Calculations on Sc2Mg (Cmcm) with DFT-r2SCAN yield a ΔEf of 0.0 eV atom⁻¹.

With optPBE-vdW, we obtain for HfRh2Cu (P4/mmm) an atomic volume of 15 A^3/atom.

Calculations on Li2ThSnSe4 (P2/m) with DD-r2SCANH yield a theoretical band gap Eg of 1.6 eV.

With DFT-PBEsol, we obtain for Ga2Ir2La (#139) a bulk modulus B0 of 135 GPa.

With DFT-PBEsol, we obtain for CsHS (cesium hydrogen sulfide) (#11) a static dielectric constant ε0 of 13.

With DFT-PBEsol, we obtain for CsCaP (P4/nmm) (+1% biaxial strain in the (001) plane) a static dielectric constant ε0 of 13.

With DFT-r2SCAN, we obtain for GaRu2V (#225) a lowest q = 0 optical phonon frequency ν_opt (minus sign if imaginary) of 191.6 cm⁻¹.

With DFT (LDA), we obtain for SiTi2 (#194) a ΔEf of -0.7 eV atom⁻¹.

With DFT-HSE06, we obtain for CaIr2NbTi (#119) (remark: doubtful: it includes the strain energy of another functional's geometry) a ΔEf of -0.7 eV atom⁻¹.

With rev-vdW-DF2, we obtain for CoFe2Pt2 (#107) a total magnetic moment per atom of 1.6 μB/atom.

Calculations on MgGeN2 (I-42d) (at 6 GPa) with DFT-PBEsol yield an atomic volume of 11 A^3/atom.

With optB88-vdW, we obtain for HfSiZn2 (#123) a mean density of states in a window of roughly ±0.2 eV centred on EF of 0.327 states/eV per atom and a mean magnitude of the group velocity on the Fermi surface of 7.344 10⁵ m/s.